DFT results

Ni₄PtFe₂Mn [No. 38] | r2SCAN+rVV10 | magnetic moment 1.66 μB per atom
In₂S₂Se [No. 15], (001) face, 14.9 Å thick film | LDA (remark: doubtful: it includes the strain energy of another functional's geometry) | surface energy 0.24 J/m²
AlWO₄ [No. 12], bismuth substitutional on tungsten (Bi_W), 1 of 8 replaced | LDA (remark: doubtful: it includes the strain energy of another functional's geometry) | substitution energy 6.31 eV
Ga₃Ni₂Ca₃ [No. 12], (010) face, 6.1 Å thick film | HSEsol | density of states within about 0.2 eV of the Fermi level 0.395 states/eV per atom
Ga₃NPSb [No. 8] | MACE-MPA-0 (machine-learned potential) (remark: without LO-TO splitting) | highest zone-center phonon 401 cm⁻¹
ordered Si₀.₂₅Ge₀.₇₅C [No. 8], antimony substitutional on silicon (Sb_Si), 25% Sb doping | r2SCAN | lattice constant a 11.95 Å | lattice constant b 3.229 Å | lattice constant c 5.579 Å | mean distance from the doped site to its 4 nearest neighbours 2.107 Å | change in volume per atom 3.362 %
Co₃V [No. 166], (0001) face, 19.9 Å thick film | PBEsol (remark: doubtful) | density of states within about 0.2 eV of the Fermi level 0.906 states/eV per atom | spin polarisation near the Fermi level -20.52 % | largest spin moment on one atom 1.214 μB
Au₄HfSc [No. 12], (010) face, 3.5 Å thick film | optB88-vdW | density of states within about 0.2 eV of the Fermi level 0.848 states/eV per atom
Al₅RhMoW [No. 123], cadmium substitutional on aluminum (Cd_Al) (next to 6 Al, 2 Mo, 2 Rh and 2 W), 1 of 20 replaced | r2SCAN-L (remark: doubtful: it includes the strain energy of another functional's geometry) | substitution energy 1.62 eV
InK₃Br₄ [No. 139], neutral missing indium atom (v_In), 32-atom simulation cell, with respect to the elemental phases | LDA (remark: doubtful: it includes the strain energy of another functional's geometry) | formation energy 1.00 eV
LaY5As6 [C2/m] | PBEsol | volume 24.6 Å³ per atom
Ni₂PtFe [No. 139], (100) face, 5.5 Å thick film | BEEF-vdW (remark: doubtful: it includes the strain energy of another functional's geometry) | surface energy 2.10 J/m²